electron-impact dissociative attachment of OsOF₄ gas forming OsF₄ and O⁻
functional: r2SCAN-D4//ωB97X-D3(BJ)
remark: not checked against measurements; a ground state's spin is unsure
Eth (thermochemical, 0 K): 3.64 eV

dissociative electron attachment to gas-phase Rh(OH)₃ forming OH⁻ and Rh(OH)₂
functional: r2SCAN-D4//ωB97X-D3(BJ)
remark: not checked against measurements
Eth (thermochemical, 0 K): 1.47 eV

gas-phase dissociative ionization e⁻ + HfEt(NMe2)2 → HfEt(NMe2) + NMe2⁺ + 2 e⁻
functional: PBE0-D3(BJ)//ωB97X-D3(BJ)
remark: not checked against measurements; the spin-orbit correction may lower a closed shell slightly too much; a ground state's spin is unsure; the ion is taken intact, though it has a lower isomer
Eth (thermochemical, 0 K): 12.57 eV

the gas-phase ion-pair formation e⁻ + GaMe2(OSiMe3) → GaMe2⁺ + OSiMe3⁻ + e⁻
functional: PBE0-D3(BJ)//ωB97X-D3(BJ)
remark: not checked against measurements
Eth (thermochemical, 0 K): 7.84 eV

gas-phase dissociative ionization e⁻ + SiH(NMe2)2 → SiH(NMe2)⁺ + NMe2 + 2 e⁻
functional: B2GP-PLYP-D3(BJ)//ωB97X-D3(BJ)
remark: not checked against measurements
Eth (thermochemical, 0 K): 10.15 eV

dissociation of gas-phase SiCl₃(NH₃) on electron capture into neutral Cl and a loose fragment complex of overall formula SiCl₂(NH₃)⁻
functional: r2SCAN-D4//ωB97X-D3(BJ)
remark: not checked against measurements
Eth (thermochemical, 0 K): 1.88 eV

the gas-phase dissociative electron attachment e⁻ + MoHF2 → MoF2⁻ + H
functional: PBE0-D3(BJ)//ωB97X-D3(BJ)
remark: not checked against measurements; a ground state's spin is unsure
Eth (thermochemical, 0 K): 1.21 eV

electron ionization of gaseous SnCl₃(NCO) with neutral loss of SnCl₃ to leave NCO⁺ and 2 free electrons
functional: ωB97M-V//ωB97X-D3(BJ)
remark: not checked against measurements
Eth (thermochemical, 0 K): 15.14 eV

dissociative ionization of gaseous RuCl₂(CO)₄ to RuCl₂(CO)₃⁺ + CO + 2e⁻ by electron impact
functional: r2SCAN-D4//ωB97X-D3(BJ)
remark: not checked against measurements
Eth (thermochemical, 0 K): 10.51 eV

gas-phase dissociative ionization e⁻ + PMe2(NHMe) → PMe(NHMe)⁺ + CH3 + 2 e⁻
functional: PBE0-D3(BJ)//ωB97X-D3(BJ)
remark: not checked against measurements
Eth (thermochemical, 0 K): 9.35 eV

dissociative ionization of gas-phase MoOBr₂ by electron impact to give MoOBr⁺ + Br + 2e⁻
functional: CCSD(T)//ωB97X-D3(BJ)
remark: not checked against measurements; some of this molecule's thresholds have a large triples correction
Eth (thermochemical, 0 K): 11.98 eV

gas-phase ion-pair formation e⁻ + Si(nBu)F3 → SiF3⁻ + nBu⁺ (rearranged) + e⁻
functional: r2SCAN-D4//ωB97X-D3(BJ)
remark: not checked against measurements
Eth (thermochemical, 0 K): 8.82 eV

the gas-phase dissociative ionization e⁻ + RhCp(py) → Rh(py)⁺ (rearranged) + Cp + 2 e⁻, py: pyridine
functional: r2SCAN-D4//ωB97X-D3(BJ)
remark: not checked against measurements
Eth (thermochemical, 0 K): 10.11 eV

AsF₂ + F⁺ + 2e⁻ channel in the electron ionization of gas-phase AsF₃
functional: B2GP-PLYP-D3(BJ)//ωB97X-D3(BJ)
remark: not checked against measurements
Eth (thermochemical, 0 K): 22.30 eV

gas-phase ion-pair formation e⁻ + GaMe2Br → GaMe2⁺ + Br⁻ + e⁻
functional: PBE0-D3(BJ)//ωB97X-D3(BJ)
remark: not checked against measurements
Eth (thermochemical, 0 K): 6.75 eV

gas-phase dissociative electron attachment e⁻ + NEt3 → CH3CH2N(CH2CH2)CH2CH3⁻ + H, parent molecule: triethylamine
functional: PBE0-D3(BJ)//ωB97X-D3(BJ)
remark: not checked against measurements
Eth (thermochemical, 0 K): 3.98 eV

gas-phase dissociative electron attachment e⁻ + BCl2(NMe2) → BCl(NMe2) + Cl⁻
functional: B2GP-PLYP-D3(BJ)//ωB97X-D3(BJ)
remark: not checked against measurements
Eth (thermochemical, 0 K): 1.57 eV

the gas-phase dissociative ionization e⁻ + MgH(OMe) → Mg(OMe)⁺ + H + 2 e⁻
functional: PBE0-D3(BJ)//ωB97X-D3(BJ)
remark: not checked against measurements
Eth (thermochemical, 0 K): 10.28 eV

the gas-phase dissociative electron attachment e⁻ + TiOCl2 → TiOCl⁻ + Cl
functional: ωB97M-V//ωB97X-D3(BJ)
remark: not checked against measurements
Eth (thermochemical, 0 K): 2.98 eV

electron-impact fragmentation of CF₃CF₂CHF₂ gas into the anion C₂F₅⁻ and the cation CHF₂⁺, parent molecule: 1,1,1,2,2,3,3-heptafluoropropane
functional: PBE0-D3(BJ)//ωB97X-D3(BJ)
remark: not checked against measurements
Eth (thermochemical, 0 K): 10.81 eV

gas-phase dissociative electron attachment e⁻ + BCl2(NHMe) → BCl2⁻ + NHMe
functional: CCSD(T)//ωB97X-D3(BJ)
remark: not checked against measurements
Eth (thermochemical, 0 K): 4.18 eV

gas-phase dissociative ionization e⁻ + AlCl2(NHMe) → AlCl2 + NHMe⁺ (rearranged) + 2 e⁻
functional: PBE0-D3(BJ)//ωB97X-D3(BJ)
remark: not checked against measurements
Eth (thermochemical, 0 K): 10.14 eV

gas-phase dissociative electron attachment e⁻ + InMeEt → InEt⁻ + CH3
functional: B2GP-PLYP-D3(BJ)//ωB97X-D3(BJ)
remark: not checked against measurements
Eth (thermochemical, 0 K): 0.89 eV

dissociative ionization of gas-phase ScI₂(OH) by electron impact to give ScI(OH)⁺ + I + 2e⁻
functional: r2SCAN-D4//ωB97X-D3(BJ)
remark: not checked against measurements
Eth (thermochemical, 0 K): 10.20 eV

the gas-phase dissociative ionization e⁻ + GaBr3(thf) → GaBr3 + THF⁺ + 2 e⁻, thf: tetrahydrofuran
functional: PBE0-D3(BJ)//ωB97X-D3(BJ)
remark: not checked against measurements
Eth (thermochemical, 0 K): 10.14 eV

gas-phase dissociative ionization e⁻ + SiMeI3 → SiI3⁺ + CH3 + 2 e⁻
functional: B2GP-PLYP-D3(BJ)//ωB97X-D3(BJ)
remark: not checked against measurements
Eth (thermochemical, 0 K): 10.70 eV

gas-phase dissociative electron attachment e⁻ + Pd(allyl)(OH) → Pd(allyl)⁻ (rearranged) + OH
functional: CCSD(T)//ωB97X-D3(BJ)
remark: not checked against measurements
Eth (thermochemical, 0 K): 2.53 eV

gas-phase dissociative ionization e⁻ + Ti(OtBu)3 → Ti(OtBu)2⁺ + OtBu + 2 e⁻
functional: B2GP-PLYP-D3(BJ)//ωB97X-D3(BJ)
remark: not checked against measurements
Eth (thermochemical, 0 K): 10.88 eV

gas-phase dissociative ionization e⁻ + Ta(NEt2) → Ta + NEt2⁺ (rearranged) + 2 e⁻
functional: r2SCAN-D4//ωB97X-D3(BJ)
remark: not checked against measurements; an atom's spin-orbit lowering may be too small
Eth (thermochemical, 0 K): 8.91 eV

gas-phase ion-pair formation e⁻ + TiF(NMe2) → Ti(NMe2)⁺ + F⁻ + e⁻
functional: PBE0-D3(BJ)//ωB97X-D3(BJ)
remark: not checked against measurements
Eth (thermochemical, 0 K): 9.05 eV

gas-phase dissociative ionization e⁻ + Si(NMe2)3(OMe) → Si(NMe2)3⁺ + OCH3 + 2 e⁻
functional: ωB97M-V//ωB97X-D3(BJ)
remark: not checked against measurements
Eth (thermochemical, 0 K): 10.01 eV

the gas-phase dissociative ionization e⁻ + AlMePh → AlPh⁺ + CH3 + 2 e⁻
functional: PBE0-D3(BJ)//ωB97X-D3(BJ)
remark: not checked against measurements
Eth (thermochemical, 0 K): 9.40 eV